{"formula": "Tl3Mn2HfTe6", "sg": "C2/m", "xc": "r²SCAN+rVV10", "Tl 6s projected DOS at the Fermi level (states/eV per Tl atom)": 0.099, "Tl 6p projected DOS at the Fermi level (states/eV per Tl atom)": 0.067, "Mn 3d projected DOS at the Fermi level (states/eV per Mn atom)": 0.19, "Hf 5d projected DOS at the Fermi level (states/eV per Hf atom)": 0.19, "Te 5s projected DOS at the Fermi level (states/eV per Te atom)": 0.006, "Te 5p projected DOS at the Fermi level (states/eV per Te atom)": 0.40}
{"formula": "UCu4Au", "sg": "F-43m", "xc": "r2SCAN meta-GGA", "density of electronic states at ε_F [per eV per atom]": 0.58}